First-principles data

manganese gallium boride (MnGaB) [Cmmm, no. 65], (110) face, 11.1 Å film by DFT-PBEsol → work function Φ 4.6 eV
strontium manganese fluoride (SrMnF6) [R-3m, no. 166], (11-20) face, 7.1 Å film by r2SCAN+rVV10 → electron affinity χ 5.7 eV
Sb3Te2 (11-20) [R-3m, no. 166], 10.5 Å film by DFT (LDA) → DOS within ~0.2 eV of E_F 0.447 states/eV per atom
hafnium selenide (Hf3Se4) [C2/m, no. 12], (110) face, 13.7 Å film by r2SCAN+SOC → DOS within ~0.2 eV of E_F 0.456 states/eV per atom
intermetallic Rh2ZnIn5 (001) [P4_2/m, no. 84], 3.6 Å film by DFT-PBEsol → work function Φ 4.0 eV
tin selenide (SnSe3) [P2_1/m, no. 11] by DFT (LDA) (remark: doubtful: it includes the strain energy of another functional's geometry) → ΔH_f -0.2 eV/atom
NiAuSn6 [R-3] by DFT-PBEsol → cell volume per atom 23 Å³ per atom
CaYSeS [R3m, no. 160], Y(i)[0] defect, 28-atom cell by DFT-PBEsol → DOS within ~0.4 eV of E_F 0.348 states/eV per atom
Rb2NaHgF6 [Fm-3m], Cd substituting for Hg, 1 in 4 by DFT-r2SCAN (remark: doubtful: the cells may differ in a second way, such as a distortion that only some of them made, so their differences needn't come from the stated change) → DOS within ~0.4 eV of E_F 0.492 states/eV per atom
intermetallic Mn3Pt [Pm-3m, no. 221], Re(Mn) defect, 1 in 24 by optB88-vdW (remark: doubtful: the cells may be in different spin or electronic states, so their differences needn't come from the stated change) → total spin magnetic moment of the cell 15.95 μ_B
Rb2RhF6 [P-3m1], (11-20) surface, 8.8 Å film by WC (remark: doubtful: it includes the strain energy of another functional's geometry) → γ_surf 0.3 J/m2
rhodium platinum silicide (RhPtSi) [F-43m, no. 216], Al(Pt) defect, 1 in 8 by MS-B86bl → DOS within ~0.4 eV of E_F 0.246 states/eV per atom
uranium iron silicide (U3Fe2Si7) [P2/m, no. 10], La(U) defect (next to 2 Fe and 12 Si), 1 in 6 by PET-OMat-S (machine-learned potential) → substitution energy 0.8 eV
chromium titanium tungsten nitride (Cr2TiW2N5) [P3m1, no. 156], C(N) defect (site 1 of 5), 1 in 20 by DFT-PBEsol → substitution energy 0.4 eV
K2ZrF6 (potassium zirconium fluoride) [C2/c, no. 15], (110) face, 11.3 Å film by DFT-HSE06 → γ_surf 0.3 J/m2
intermetallic CaLa2CoBi [P4/mmm, no. 123] by DFT-HSE06 → DOS within ~0.4 eV of E_F 0.455 states/eV per atom
Ti2NbZn [I4/mmm], (100) surface, 7.9 Å film by DFT-HSE06 (remark: doubtful: it includes the strain energy of another functional's geometry) → γ_surf 2.0 J/m2
intermetallic MoRu3Al2 (101) [P4/mmm, no. 123], 8.5 Å film by DFT-PBEsol → γ_surf 3.1 J/m2
SnPt4S10 [P-1], Fe substituting for Pt (site 2 of 2), 1 in 8 by rVV10 (remark: doubtful: the moment doesn't fit the electron count, so bands are partly filled on this k-mesh) → total spin magnetic moment of the cell 1.882 μ_B, maximum spin magnetic moment on a single atom 1.594 μ_B
titanium tantalum germanide (TiTaGe) [I4/mmm, no. 139] by DFT-r2SCAN → lattice constant a 3.795 Å, lattice parameter c 14.21 Å, density ρ 9.784 g/cc, mean nearest-neighbor separation 2.636 Å, average distance between Ti and its 5 nearest neighbours 2.697 Å
CoSi (cobalt monosilicide) [Pnma, no. 62], (100) face, 10.6 Å film by DFT-r2SCAN → mean nearest-neighbor separation 2.299 Å, geometric slab thickness excluding atomic radii 9.995 Å, minimum distance between any two atoms 2.275 Å
intermetallic Fe5Co3Pd2 (110) [P4/mmm, no. 123], 7.7 Å film by DFT-r2SCAN → work function Φ 4.7 eV
intermetallic TiNiCuAl (110) [F-43m, no. 216], 10.4 Å film by DFT-HSE06 → theoretical VBM–CBM gap 0.0 eV
intermetallic TaNb2Mo3 (010) [Cmmm, no. 65], 6.9 Å film by DFT-r2SCAN → work function Φ 4.7 eV